Formula  Space group  Case  Method  Result
Mg1 Se1 Te4 Zn4  Imm2, no. 44  uniaxial strain ∥ [001]: +2.4%, transverse dimensions constant  GGA-PBE  hole mass (harmonic mean over directions) 0.220 m_e; energy relative to the unstrained cell 2.942 meV/atom; uniaxial stress, positive in tension 1.424 GPa
Sn3GeO8  Pmmm  +2.25% shear strain between [001] and [010]  mBJ  hole mass (harmonic mean over directions) 2.225 m_e
ordered Sc0.75In0.25N  Cmmm, no. 65  uniaxially strained by -2% along [001]  GGA-PBE  hole mass (harmonic mean over directions) 0.374 m_e; energy relative to the unstrained cell 5.477 meV/atom; uniaxial stress, positive in tension -7.368 GPa
La4 O9 Y2  C2/m, no. 12  biaxially strained by -1.5% in the (100) plane  RPBE  hole mass (harmonic mean over directions) 1.610 m_e